crystal; symmetry; case; functional; result
tetragonal Rh5InAl4; P4/mmm; -; DFT-r2SCAN; net moment 0.0 μB per atom
orthorhombic MoFeSi; Pnma; -; DFT-r2SCAN; net moment 0.0 μB per atom
triclinic Hg3GeO4; P1; -; HSE06, on the structure from r2SCAN+rVV10; electronic permittivity in HSE06 4.80
monoclinic KTaS5; P21/c; -; r2SCANh; energy of formation -1.0 eV per atom
NaCl-type scandium monocarbide; -; -; linear response in r2SCAN; electron-phonon coupling λ in r2SCAN 0.60
monoclinic Tm4ZrN5; C2/m; -; Meep, on r2SCAN; "contrast of the mask's dense lines 99.9 %; mask's difference in best focus between two pitches 13.0 nm"
SrBiO2Br; Cmcm; (010) surface; r2SCAN+rVV10; ionization potential 6.3 eV
orthorhombic BaTm2NiO5; Pnma; -; DFT-r2SCAN; bulk modulus 150 GPa